Calculated properties

Formula	Symmetry	System	Method	Remark	Result
ScNi<sub>2</sub>P<sub>2</sub>	I4/mmm	neutral vacancy on the nickel sublattice, 25-atom cell	LDA	-	average DOS within approximately ±0.4 eV of the Fermi level 0.359 states/eV per atom
HfZr<sub>2</sub>MoC<sub>4</sub>	R3m	-	r2SCAN+SOC	-	average DOS within approximately ±0.4 eV of the Fermi level 0.234 states/eV per atom
SrRh2Sn2	Cmme	Sb substituting for Sn (5-fold site), 1 in 12	r2SCAN+SOC	-	average DOS within approximately ±0.4 eV of the Fermi level 0.575 states/eV per atom
HfVGaN	P-3m1	neutral Hf-on-Ga antisite, 32-atom cell	PBEsol	-	average DOS within approximately ±0.4 eV of the Fermi level 0.551 states/eV per atom
Pd<sub>2</sub>F<sub>5</sub>	P-1	substitutional chlorine impurity at the fluorine site (site 2 of 3), 1 in 20	r2SCAN	-	average DOS within approximately ±0.4 eV of the Fermi level 0.453 states/eV per atom
americium(III) oxychloride (AmOCl)	P4/nmm	neutral vacancy on the chlorine sublattice, 24-atom cell	LDA+U	doubtful	average DOS within approximately ±0.4 eV of the Fermi level 0.297 states/eV per atom; near-E<sub>F</sub> spin polarization 100 %
Sm<sub>2</sub>Ru<sub>2</sub>O<sub>7</sub> pyrochlore	-	-	PBEsol	-	average DOS within approximately ±0.4 eV of the Fermi level 1.544 states/eV per atom; near-E<sub>F</sub> spin polarization 67.56 %; highest spin moment of any atom 4.984 μ_B
PtSTe	C2/m	neutral vacancy on the platinum sublattice, 36-atom cell	r2SCAN+D3(BJ)	-	average DOS within approximately ±0.4 eV of the Fermi level 0.241 states/eV per atom
BaAlP<sub>2</sub>O<sub>8</sub>	P-3m1	neutral vacancy on the oxygen sublattice (4-fold site), 36-atom cell	r2SCAN	-	average DOS within approximately ±0.4 eV of the Fermi level 0.397 states/eV per atom
MgIn<sub>7</sub>	Fm-3m	substitutional cadmium impurity at the magnesium site, 1 in 4	MS1	doubtful	average DOS within approximately ±0.4 eV of the Fermi level 0.498 states/eV per atom
ordered Hf<sub>0.875</sub>Ti<sub>0.125</sub>C	P4/mmm	neutral oxygen interstitial defect, 32-atom cell	AM05	doubtful: the average over energy may be far from the value at the Fermi level itself, and can even change the other way	average DOS within approximately ±0.4 eV of the Fermi level 0.141 states/eV per atom
Ba3InO	Pm-3m	N substituting for O, 12.5% N	r2SCAN+D3(BJ)-ATM	-	average DOS within approximately ±0.4 eV of the Fermi level 0.770 states/eV per atom
Yb5Ag3	Fmmm	Y substituting for Yb (9-fold site), 1 in 20	SOGGA11	-	average DOS within approximately ±0.4 eV of the Fermi level 0.623 states/eV per atom
Co<sub>2</sub>Pt<sub>2</sub>PdNi	P4mm	substitutional ruthenium impurity at the cobalt site (next to 4 Co and 8 Pt), 25% Ru	optB88-vdW	-	average DOS within approximately ±0.4 eV of the Fermi level 1.341 states/eV per atom; near-E<sub>F</sub> spin polarization -36.35 %; net spin magnetic moment per cell 7.838 μ_B; highest spin moment of any atom 1.789 μ_B
Hf<sub>2</sub>ScNb<sub>5</sub>C<sub>8</sub>	P1	close pair	r2SCAN	-	average DOS within approximately ±0.4 eV of the Fermi level 0.281 states/eV per atom; pair association energy (negative favors association) -0.087 eV
Ta<sub>3</sub>MoSi<sub>2</sub>C<sub>6</sub>	P3m1	substitutional phosphorus impurity at the carbon site (site 5 of 6), 1 in 24	PBEsol	-	average DOS within approximately ±0.4 eV of the Fermi level 0.405 states/eV per atom